{"formula": "Zr3TiO8", "sg": "Pmm2", "xc": "hybrid DFT (HSE06)", "calculated VBM–CBM gap [eV]": 4.24}
{"formula": "SrCa4Te5", "sg": "R-3m, no. 166", "xc": "MVS", "calculated VBM–CBM gap [eV]": 2.28}
{"formula": "Pb3SiC", "sg": "Ima2, no. 46", "xc": "DFT (r2SCAN)", "calculated VBM–CBM gap [eV]": 0.00}
{"formula": "ZnAs2Te", "sg": "R3m, no. 160", "xc": "PBE0", "calculated VBM–CBM gap [eV]": 1.51}
{"formula": "C8H10N14O4", "sg": "P-1", "xc": "PBEsol0", "calculated VBM–CBM gap [eV]": 3.84}
{"formula": "Pt8Cu", "sg": "I4/mmm", "case": "on the lattice of Rh8Cu", "xc": "HSE12", "calculated VBM–CBM gap [eV]": 0.00}
{"formula": "CsZnP", "sg": "P-6m2", "xc": "DFT (r2SCAN)", "calculated VBM–CBM gap [eV]": 1.14}
{"formula": "TaTi3CN", "sg": "Amm2, no. 38", "xc": "hybrid DFT (HSE06)", "calculated VBM–CBM gap [eV]": 0.00}
{"formula": "MoHf2", "sg": "C2/m, no. 12", "xc": "hybrid DFT (HSE06)", "calculated VBM–CBM gap [eV]": 0.00}
{"formula": "h-W2N3", "case": "uniaxial strain ε = +2.4% along [0001]", "xc": "HSE06+D3(BJ)", "calculated VBM–CBM gap [eV]": 0.00}
{"formula": "CrLi2NaO4", "sg": "I-42m, no. 121", "case": "at a pressure of 10 GPa", "xc": "WC", "calculated VBM–CBM gap [eV]": 0.00}
{"formula": "Nb2RuCu3", "sg": "P63/mmc", "xc": "hybrid DFT (HSE06)", "calculated VBM–CBM gap [eV]": 0.00}
{"formula": "PtFe2B2", "sg": "P4/mbm, no. 127", "case": "keeping the Fe2NiB2 lattice", "xc": "HISS", "calculated VBM–CBM gap [eV]": 0.00}
{"formula": "GaN4", "sg": "C2/m", "xc": "DFT (r2SCAN)", "calculated VBM–CBM gap [eV]": 0.00}
{"formula": "RbFeGaF6", "sg": "P312", "case": "+3.6% shear strain between [0001] and [1-100]", "xc": "mTASK", "remark": "doubtful: the cells may differ in a second way, such as a distortion that only some of them made, so their differences needn't come from the stated change", "calculated VBM–CBM gap [eV]": 2.21}
{"formula": "AlCo2Zr", "sg": "Fm-3m, no. 225", "xc": "hybrid DFT (HSE06)", "calculated VBM–CBM gap [eV]": 0.00}
{"formula": "AgScLu2O6", "sg": "P-1, no. 2", "xc": "hybrid DFT (HSE06)", "calculated VBM–CBM gap [eV]": 2.35}
{"formula": "SnOsNbLi", "sg": "F-43m, no. 216", "xc": "optB88-vdW", "calculated VBM–CBM gap [eV]": 0.34}
{"formula": "K2CuCl3", "sg": "I4/mmm", "xc": "DFT-PBEsol", "calculated VBM–CBM gap [eV]": 1.42}
{"formula": "Ga3N2P", "sg": "R3, no. 146", "xc": "DFT-PBEsol", "remark": "doubtful: the gap is so narrow that the bands may be crossed or inverted", "calculated VBM–CBM gap [eV]": 0.13}
{"formula": "CuCoLu2O6", "sg": "R-3, no. 148", "xc": "DFT-PBEsol", "remark": "doubtful: the gap is so narrow that the bands may be crossed or inverted", "calculated VBM–CBM gap [eV]": 0.09}
{"formula": "Sc8In2AlGa", "sg": "Imm2", "xc": "hybrid DFT (HSE06)", "calculated VBM–CBM gap [eV]": 0.00}
{"formula": "TiHf2N", "sg": "Cmmm, no. 65", "case": "keeping the Hf2ZrN lattice", "xc": "optB88-vdW", "calculated VBM–CBM gap [eV]": 0.00}
{"formula": "Al5BNP3As2", "sg": "Pm", "case": "+1% biaxial strain in the (100) plane", "xc": "TM", "remark": "doubtful: the gap is so narrow that the bands may be crossed or inverted", "calculated VBM–CBM gap [eV]": 0.09}